{"compound": "tetragonal CuCaAs", "space_group": "I4₁md, #109", "system": "(1 1 0) surface, 7.2 Å thick film", "method": "HSEsol+SOC", "calculated energy gap [eV]": 0.9}
{"compound": "orthorhombic ordered Sn₀.₂₅Ge₀.₃₇₅Si₀.₃₇₅", "space_group": "Amm2, #38", "system": "Pb_Sn defect, 1 out of 8", "method": "r2SCAN+rVV10+SOC", "energy of substitution [eV]": 0.7}
{"compound": "LiSnS2", "space_group": "R-3m", "system": "(10-10) surface, 4.3 Å film", "method": "LDA", "remark": "doubtful: a label or description may not fit the structure that was computed", "E_vac − E_VBM [eV]": 5.8}
{"compound": "monoclinic SnHfZn₄O₈", "space_group": "P2/m, #10", "system": "V_O (q = 0) defect (next to 1 Hf and 2 Zn), 28-atom simulation cell", "method": "HSE06", "mean outward relaxation of the nearest neighbours around the defect [Å]": -0.157, "largest displacement magnitude among host-lattice atoms [Å]": 0.327}
{"compound": "monoclinic GeSi₃C₃Sn", "space_group": "Pm, #6", "system": "Sb_Sn defect, 1 out of 4", "method": "PBEsol", "energy of substitution [eV]": 1.1}
{"compound": "monoclinic AlWO₄", "space_group": "C2/m, #12", "system": "As_O defect (site 3 of 3), 1 out of 24", "method": "r2SCAN+D3(BJ)", "total spin moment per cell [μB]": 1, "largest atomic spin magnetic moment [μB]": 0.216}
{"compound": "tetragonal SnNi₃", "space_group": "I4/mmm, #139", "system": "Pb_Sn defect, 1 out of 8", "method": "r²SCAN", "lattice constant a [Å]": 3.770, "c-axis lattice parameter [Å]": 7.124, "average nearest-neighbor distance at the 12-coordinate dopant site [Å]": 2.649, "change in cell volume per atom [%]": 0.738}
{"compound": "trigonal Al₂CrHf₃C₂", "space_group": "P3m1, #156", "method": "PBEsol+DMFT", "maximum dynamically screened moment of a d shell in the paramagnetic state [μB]": 1.151, "largest equal-time local magnetic moment of any d shell [μB]": 2.296}
{"compound": "SnTeS4", "space_group": "Pmn21", "system": "sheet, 4 layers", "method": "TASK", "E_vac − E_VBM [eV]": 6.1}
{"compound": "hexagonal Al₂GaAs₃", "space_group": "P6₃mc, #186", "system": "(101̄0) surface, 3.5 Å thick film", "method": "PBEsol+D3(BJ)", "E_vac − E_VBM [eV]": 5.5}
{"compound": "SnB2O3F2", "space_group": "P31m", "system": "sheet, 1 layer", "method": "rVV10", "remark": "doubtful", "electron affinity χ [eV]": 6.5}
{"compound": "tetragonal BiMg₂Li₂As", "space_group": "P4̄m2, #115", "system": "In_Mg defect, 1 out of 8", "method": "r²SCAN", "lattice constant a [Å]": 4.585, "c-axis lattice parameter [Å]": 6.549, "average nearest-neighbor distance at the 10-coordinate dopant site [Å]": 3.109, "change in cell volume per atom [%]": 2.100}
{"compound": "ordered VSnS₁.₅Se₂.₅", "system": "v_Se (q = 0) defect (site 1 of 5) in a sheet, 36-atom cell, chemical potentials of the pure elements", "method": "HSE06", "remark": "doubtful: it includes the strain energy of another functional's geometry", "energy of formation [eV]": -3.5}
{"compound": "In6AlP7", "space_group": "Cm", "system": "neutral P vacancy (site 4 of 4), 28-atom cell", "method": "HSE06", "remark": "doubtful: the moment doesn't fit the electron count, so bands are partly filled on this k-mesh", "calculated max. energy gap near EF [eV]": 0.683, "calculated gap between the highest occupied and lowest unoccupied levels [eV]": 0.000, "total spin moment per cell [μB]": 0.750, "largest atomic spin magnetic moment [μB]": 0.067}
{"compound": "Au4Cu3", "space_group": "I4/mmm", "method": "WC", "remark": "doubtful: it includes the strain energy of another functional's geometry", "E_f [eV per atom]": 0.0}
{"compound": "Ca3AsP2", "space_group": "P-62m", "system": "neutral Ca-on-As antisite, 36-atom cell, from the pure elements", "method": "optPBE-vdW", "remark": "doubtful: it includes the strain energy of another functional's geometry", "energy of formation [eV]": 3.8}